According to HSE06 with spin–orbit coupling, an InAs/Cd0.75Mg0.25S0.5Se0.5 heterostructure on InAs(110) has a hole barrier from InAs into Cd0.75Mg0.25S0.5Se0.5 of 1.18 eV, a computed band gap E_g of InAs of 0.300 eV and a computed band gap E_g of Cd0.75Mg0.25S0.5Se0.5 of 1.95 eV.

At the r2SCAN+rVV10 with HSE06 band edges level, Ta(110) on YF3(010) (β-YF3 structure) shows a Schottky barrier height for electrons of 3.34 eV.

According to r2SCAN+rVV10 with HSE06 band edges, Ima2 Ba2In2O5(100) on C2/m Ga2O3(100) has a hole barrier from Ba2In2O5 into Ga2O3 of 2.81 eV and an electron barrier from Ga2O3 into Ba2In2O5 of 0.821 eV.

According to r2SCAN+rVV10, I-42d AgGaTe2(110) with a P63/mmc Be(0001) overlayer has a shortest interatomic distance across the interface of 2.35 Å and an interface dipole of 1.03 eV.

At the r2SCAN+rVV10 level, Fm-3m K2S(110) with a Cmcm BaPd(010) overlayer, lattice match 3 shows a shortest interatomic distance across the interface of 3.17 Å and an interface dipole of 0.559 eV.

According to r2SCAN+rVV10, Fm-3m ZrO2(111) on P63/m Ca5P3O12F(0001) has a separation work of 0.778 J/m², a shortest interatomic distance across the interface of 2.18 Å and an interface dipole of 1.37 eV.

According to r2SCAN+rVV10, Pm-3m TbMg(100) with an I4/mcm Cr5B3(112) overlayer, lattice match 3 has a separation work of 3.65 J/m², a shortest interatomic distance across the interface of 2.44 Å and a contact potential difference Φ(Cr5B3) − Φ(TbMg) of 1.03 eV.

According to r2SCAN+rVV10, C2/m SrBi2O4(100) on P2/c ScNbO4(110) has a separation work of 0.472 J/m², a shortest interatomic distance across the interface of 2.14 Å and an interface dipole of -1.50 eV.

According to DFT (r2SCAN), rhombohedral NiTa [R-3m, #166] has a volume of 13.9 Å³/atom.

According to r2SCAN+rVV10 with HSE06 band edges, ZrSSe on WSSe has an electron barrier from WSSe into ZrSSe of -1.57 eV.

At the r2SCAN+rVV10 level, P63/mmc Tl(10-10) with an I41/amd Sn(101) overlayer shows a separation work of 0.934 J/m², a shortest interatomic distance across the interface of 2.98 Å and a contact potential difference Φ(Sn) − Φ(Tl) of 0.512 eV.

At the r2SCAN+rVV10 level, P4/nmm CaHCl(001) with a Fm-3m DyH2(111) overlayer shows a shortest interatomic distance across the interface of 2.81 Å and an interface dipole of 0.344 eV.

According to r2SCAN+rVV10, R-3m NaYS2(0001) with a P-3m1 Zr5Te6(10-10) overlayer has a shortest interatomic distance across the interface of 3.19 Å and an interface dipole of 1.18 eV.

According to r2SCAN+rVV10 with HSE06 band edges, a Pnma SnSe(100)/I-42m Zr3GeO8(101) junction has a hole barrier from SnSe into Zr3GeO8 of 3.11 eV and an electron barrier from Zr3GeO8 into SnSe of -1.62 eV.

According to r2SCAN+rVV10, Fm-3m Ba2MgWO6(110) on Pm-3m SrTiO3(110), fit 2 has a separation work of 0.909 J/m², a shortest interatomic distance across the interface of 2.16 Å and an interface dipole of -0.590 eV.

According to r2SCAN+rVV10, P63/m Ba4Ta2O9(10-10) with a P63/mmc Mg(10-10) overlayer, lattice match 4 (remark: this method failed a lab check: work of separation) has a separation work of 0.568 J/m².

At the r2SCAN+rVV10 level, Im-3m W(100) on Fm-3m ZrN(100) shows a separation work of 6.32 J/m², a shortest interatomic distance across the interface of 2.14 Å and a contact potential difference Φ(W) − Φ(ZrN) of 2.03 eV.

At the HSE06 with r2SCAN's spin-orbit shift level, a MoSe2/Bi2Te3 van der Waals heterostructure shows a computed band gap E_g of MoSe2 of 1.79 eV.

According to r2SCAN+rVV10 with HSE06 band edges, a R-3c Al2O3(0001)/R-3m LiCoO2(0001) junction has a hole barrier from Al2O3 into LiCoO2 of -0.256 eV and an electron barrier from LiCoO2 into Al2O3 of 3.69 eV.

According to r2SCAN+rVV10, Im-3m K(110) on I41/amd ZrSiO4(100) has a shortest interatomic distance across the interface of 2.66 Å and an interface dipole of -1.11 eV.

At the r2SCAN+rVV10 level, P-3m1 AgScSe2(10-10) with a Pm-3m LaMg(100) overlayer shows a shortest interatomic distance across the interface of 2.95 Å and an interface dipole of -2.25 eV.

At the r2SCAN+rVV10 with HSE06 band edges level, Fm-3m ThP(100) on P-43n Ag3PO4(100) (remark: this method failed a lab check: a barrier's change between two metals on one substrate) shows a Schottky barrier height for electrons of 0.231 eV and a Schottky barrier height for holes of 1.54 eV.

According to r2SCAN+rVV10 with HSE06 band edges, a Pbca PdSe2(001)/Fd-3m Ge(110) junction, lattice match 3 has a hole barrier from PdSe2 into Ge of -0.258 eV.

According to r2SCAN+rVV10, Pnma TiSi(210) with an I-4 Ti3Ge(100) overlayer has a separation work of 3.28 J/m², a shortest interatomic distance across the interface of 2.43 Å and a contact potential difference Φ(Ti3Ge) − Φ(TiSi) of -0.577 eV.

According to r2SCAN+rVV10, Fm-3m GeTe(110) with a F-43m BeSe(110) overlayer has a separation work of 0.217 J/m², a shortest interatomic distance across the interface of 3.58 Å and an interface dipole of -0.0407 eV.

According to r2SCAN+rVV10 with HSE06 band edges, a LaOCl/Bi2Se3 van der Waals heterostructure has an electron barrier from Bi2Se3 into LaOCl of 3.25 eV.

At the r2SCAN+rVV10 with HSE06 band edges level, a P-4m2 AlGaAs2(112) [zincblende (110)]/Pna21 BiInO3(100) junction shows a hole barrier from AlGaAs2 into BiInO3 of 1.56 eV and an electron barrier from BiInO3 into AlGaAs2 of -0.525 eV.

According to r2SCAN+rVV10, P-6m2 MoP(10-11) with a Pm-3m ThTe(110) overlayer, lattice match 2 has a separation work of 2.69 J/m², a shortest interatomic distance across the interface of 2.85 Å and a contact potential difference Φ(ThTe) − Φ(MoP) of -1.76 eV.

At the r2SCAN+rVV10 with HSE06 band edges level, the Fm-3m TaC(100)/F-43m InAs(100) interface (remark: this method failed a lab check: a barrier's change between two metals on one substrate) shows a Schottky barrier height for electrons of -0.483 eV and a Schottky barrier height for holes of 0.774 eV.

According to r2SCAN+rVV10 with HSE06 band edges, a P63/mmc SrCuAs(0001)/P63/mmc MoSe2(0001) junction has a hole barrier from SrCuAs into MoSe2 of 1.41 eV and an electron barrier from MoSe2 into SrCuAs of 0.528 eV.

At the r2SCAN+rVV10 with HSE06 band edges level, Fm-3m BaTe(100) on P-421m BaSe3(001) shows a hole barrier from BaTe into BaSe3 of 1.39 eV and an electron barrier from BaSe3 into BaTe of 1.57 eV.

According to r2SCAN+rVV10, Fm-3m Au(111) on Fdd2 Au2O3(010) has a shortest interatomic distance across the interface of 2.13 Å and an interface dipole of -1.23 eV.